Ta5MoC3N3 (P3m1, No. 156), +1% strain applied along the [11-20] axis by DFT (PBEsol) -> average transverse strain -0.229 %
Ga2InSbAs2 (P3m1, No. 156) by PET-OMAD-S (machine-learned potential) -> lowest q = 0 optical phonon frequency ν_opt (minus sign if imaginary) 38.80 cm⁻¹
RuFe intermetallic (R-3m, No. 166) by SevenNet-0 (machine-learned potential) (remark: not the ground state) -> B0 326 GPa
ordered Cd0.5Hg0.5Br2, ultrathin sheet, εyy = +3.2%, other strain components zero, y in-plane and ⊥ shortest lattice vector by r2SCAN meta-GGA -> VBM depth below vacuum 7.5 eV
barium titanium niobium oxide (Ba2TiNbO6) (P4/mmm, No. 123) by SevenNet-l3i5 (machine-learned potential) -> elastic constant C44 82.85 GPa
ordered In0.75Ga0.25Se (I422, No. 97), biaxial ε∥ = +2.4%, (110) plane by PET-MAD-S 1.6 (machine-learned potential) -> cell volume per atom 28 Å^3/atom
B2NP (Pmm2, No. 25) by PBE+D3(BJ) -> cell volume per atom 12 Å^3/atom
Ti2N2O (Cmc21) by PBE+U -> calculated band gap Eg 2.3 eV
MnCoNi6 intermetallic (P4/mmm, No. 123) by MEAM (force field) -> B0 186 GPa
ordered Rb0.5Na0.5LiCl3 (Pmm2, No. 25), at a pressure of 4.5 GPa by DFT (PBEsol) -> mass per unit volume 2.857 g/cm3, mean nearest-neighbour (NN) spacing 2.471 angstrom, minimum first-shell coordination distance d_min of Rb 3.266 angstrom, d_max from Rb to its first coordination shell 3.412 angstrom, volumetric strain -15.95 %
gallium aluminum nitride (Ga2AlN3) (P63mc, No. 186) by DFT (PBE) -> formation energy per atom -0.7 eV atom⁻¹
ordered Cd0.5Zn0.5Mn2O4 (F222, No. 22), +3% biaxial strain in (001), no Poisson relaxation by DFT (PBEsol) -> maximum site-projected spin moment 3.110 μ_B, E_strained − E_unstrained 18.61 meV/atom, average in-plane stress (σxx + σyy)/2 (tensile > 0) 9.074 GPa
YFeO3 (Pm-3m) by PET-OMat-S (machine-learned potential) (remark: without LO-TO splitting) -> highest Γ-point phonon frequency 694 cm⁻¹
In3PSb2 (P3m1, No. 156) by PET-MAD-S 1.6 (machine-learned potential) -> lowest q = 0 optical phonon frequency ν_opt (minus sign if imaginary) 34.39 cm⁻¹
Co3Cu2 intermetallic (Immm, No. 71), +0.8% strain applied along the [100] axis by MEAM (force field) -> E_strained − E_unstrained 0.461 meV/atom, uniaxial stress (tension positive) 1.580 GPa
TaWS2Se2, ultrathin sheet, in-plane uniaxial ε = -0.8%, ⊥ shortest lattice translation by DFT (PBE) -> electronic density of states near the Fermi level (within about 0.2 eV) 0.446 states/eV per atom, E_strained − E_unstrained 0.799 meV/atom, in-plane uniaxial stress (+ tensile, − compressive) -0.908 N/m
lead zirconium tin oxide (Pb2ZrSnO6) (Pmm2, No. 25) by DFT (PBE) -> directional harmonic mean hole mass ⟨1/mh*⟩⁻¹ 0.607 m0
Nb3Sn (Pm-3m), +1.2% shear strain between [001] and [110] by PET-MAD-S 1.6 (machine-learned potential) -> E_strained − E_unstrained 0.515 meV/atom, shear stress τ 0.800 GPa
Ga2Al2GeO8 (C2/m) by MACE-MPA-0 (machine-learned potential) -> cell volume per atom 11 Å^3/atom
langasite-type Sr3Al3Si2TaO14, lattice parameters set to Sr3Ga3Si2TaO14 values by HSE06 hybrid DFT -> calculated Eg (direct) 6.313 eV
MnFePd3Ni3 (Amm2), +0.75% uniaxial strain along [010] by DFT (PBE) -> d_max from Mn to its first coordination shell 2.723 angstrom, average transverse strain -0.266 %
SrZnF4 (P4/mmm) by PBE+D3(BJ) (remark: doubtful: it includes the strain energy of another functional's geometry) -> formation energy per atom -3.0 eV atom⁻¹
indium lead silicide (InPbSi) (P63/mmc, No. 194) by MACE-MPA-0 (machine-learned potential) -> cell volume per atom 25 Å^3/atom
β-Si3N4, -2% strain applied along the [1-100] axis by DFT (PBE) -> directional harmonic mean hole mass ⟨1/mh*⟩⁻¹ 1.027 m0, E_strained − E_unstrained 4.125 meV/atom, uniaxial stress (tension positive) -6.107 GPa
zincblende AlSb by DFT (PBE) -> calculated band gap Eg 1.2 eV [measured: band gap = 1.63 eV (300 K)]
Nb3V3Sn2 (R32), -0.8% biaxial strain in the (0001) plane by WC -> electronic density of states near the Fermi level (within about 0.2 eV) 1.417 states/eV per atom, E_strained − E_unstrained 1.599 meV/atom, average in-plane stress (σxx + σyy)/2 (tensile > 0) -1.565 GPa
silver copper mercury iodide (AgCuHgI4) (P222, No. 16) by DFT (PBE) -> cell volume per atom 38 Å^3/atom
antiperovskite Ca3SnO, +0.75% strain applied along the [001] axis by r2SCAN+rVV10 (remark: doubtful: so small a gap may close between the k-points) -> calculated band gap Eg 0.1 eV
HfSiS4 (I-4m2, No. 119), at a pressure of 5 GPa by DFT (PBEsol) -> mass per unit volume 4.463 g/cm3, mean nearest-neighbour (NN) spacing 2.279 angstrom, mean bond length between the Si site and its 6 nearest neighbours 2.292 angstrom
NaCl-type LaSe by SevenNet-l3i5 (machine-learned potential) -> modulus of rigidity (Hill average) 28.52 GPa, Hill Young's modulus EH 75.95 GPa, elastic constant C11 182.1 GPa, elastic constant C12 21.69 GPa, elastic constant C44 11.79 GPa, Poisson's ratio from the Hill-averaged bulk and shear moduli 0.332
cubic PbTiO3 (Pm-3m, No. 221) by HSEsol -> calculated band gap Eg 2.7 eV
body-centered tetragonal Sn (I4/mmm, No. 139) by RPBE -> electronic density of states near the Fermi level (within about 0.4 eV) 0.540 states/eV per atom